Computed values

formula, case, theory, remark, result
α-cristobalite SiO2(101) with 4.9 single silanols per nm², "etch step (*NH)SiF(CH3)2 + HCl(g) → *NH2 + SiClF(CH3)2(g) (HCl breaking the last Si-N back bond), 1.63 nm² cell", transition-state theory on HSE06-D3(BJ)//r2SCAN+rVV10 with a ωB97M-V cluster correction, r2SCAN+rVV10 missed its lab check on barriers; a higher saddle may lie on the way; the saddle covers only a later part of the step, "log10 of the forward rate per vacant site (s⁻¹) from the gas at a reactant partial pressure of 1 Torr and 25 °C -3.7; log10 of the forward rate per vacant site (s⁻¹) from the gas at a reactant partial pressure of 1 Torr and 250 °C -1.3; log10 of the forward rate per vacant site (s⁻¹) from the gas at a reactant partial pressure of 1 Torr and 600 °C 0.0; log10 of the forward rate constant (s⁻¹) at 25 °C, starting from the adsorbed reactant -0.8; log10 of the forward rate constant (s⁻¹) at 250 °C, starting from the adsorbed reactant 4.6; log10 of the forward rate constant (s⁻¹) at 600 °C, starting from the adsorbed reactant 7.6"
H-covered InN(0001)-2×2 with N adatoms, "reaction CH3(g) + H* → CH4(g) (abstraction by a radical) at a surface N adatom, 1.30 nm² cell", transition-state theory on r2SCAN+rVV10, this method missed its lab check on barriers; a higher saddle may lie on the way; the barrier may be largely the molecule's release from another site, log10 of the rate in s⁻¹ per unoccupied site for gas-phase reactant at 1 Torr crossing the barrier at 400 °C 1.7; log10 of the rate in s⁻¹ per unoccupied site for gas-phase reactant at 1 Torr crossing the barrier at 550 °C 2.2; log10 of the rate in s⁻¹ per unoccupied site for gas-phase reactant at 1 Torr crossing the barrier at 700 °C 2.5